First-principles data

Ge₃C₅ (space group No. 1) / r²SCAN / shear modulus (Hill average): 86.90 GPa / Young's modulus (Hill average): 215.9 GPa / Poisson's ratio (Hill average): 0.242 / longitudinal speed of sound in a polycrystal: 7.194 km/s / transverse speed of sound in a polycrystal: 4.195 km/s
BaLu₂Se₄ (space group No. 227) / r²SCAN / static dielectric constant: 13
B3P2N (space group P3m1) / LDA / electron effective mass: 0.46 electron masses
In₃Ga₂Al₂As₇ (space group No. 119) / HSE06 / calculated smallest direct gap: 1.114 eV